First-principles data

[r2SCAN+rVV10] C (Immm), (010) surface: surface energy = 0.12 J/m²; vs expt.: C (graphite, P63/mmc): mean surface energy = 0.11 J/m² (powder)
[r2SCAN] tetragonal WFe42Ge13As2 (I4mm): volume = 12.4 Å³ per atom
[PBEsol] TaNi2Be (P63/mmc), (21-30) surface, no spin: surface energy = 2.86 J/m²
[DD-r2SCANH] scandium aluminate perovskite: excess of the least direct gap over the band gap by DD-r2SCANH = 0.15 eV
[r2SCAN] CsRb4Tl3Sn8O12 (R3): volume = 24.4 Å³ per atom
[HSE06] triclinic Ga4(OH)8Cl3F (P1): calculated least direct gap = 5.09 eV, calculated band gap with spin-orbit coupling = 5.06 eV
[r2SCAN] monoclinic Ti2V4C5 (P2/m): formation energy = -0.73 eV per atom
[r2SCAN] tetragonal LaAgOSe (P4/nmm): density = 7.07 g/cm³, energy above competing phases = -46 meV/atom, cohesive energy = 5.26 eV/atom
[r2SCAN] cubic RhCdSn (F-43m): magnetic moment = 0.00 μB per atom
[r2SCAN+rVV10] SrZnTe2 (Pnma): formation energy = -1.18 eV per atom
[a photovoltaic cell's simulation (drift-diffusion, with HSE06's gap and AMSET on r2SCAN's bands)] rhombohedral In12AlP13 (R3), light: sun, lifetime: 1, gap: HSE06, bands: semilocal: cell efficiency in sunlight = 19.2 %, open-circuit voltage in sunlight = 0.89 V, short-circuit current per watt in sunlight = 267 mA/W, fill factor in sunlight = 80 %
[revTPSS] Ti4GaGe (P-6): volume = 16.1 Å³ per atom
[r2SCAN+rVV10] orthorhombic In2AlSb3 (Cmc21): density = 5.27 g/cm³, energy above competing phases = 7 meV/atom, cohesive energy = 3.11 eV/atom
[r2SCAN+rVV10] GeAs2O7 (P-1): density = 4.35 g/cm³, energy above competing phases = -5 meV/atom, cohesive energy = 4.47 eV/atom
[r2SCAN] tetragonal Ba3Cu2O6 (I4/mmm): volume = 15.2 Å³ per atom
[r2SCAN] monoclinic TiVP4 (Cm): shear modulus = 93 GPa, Young's modulus = 229 GPa